Calculations on a single Ag adatom on Si(100)-(2×1), with one H on each dimer atom with r2SCAN+rVV10 yield a shortest adatom–Si bond length at the saddle point of the hop with the lowest activation energy of 2.63 Å, a zTS − z_top(clean) for the lowest-barrier hop of -0.88 Å, a q_Bader at the saddle point of the easiest hop of 0.02 e and a size of the adatom's Hirshfeld spin moment at the activated state of the easiest hop of 0.38 μB.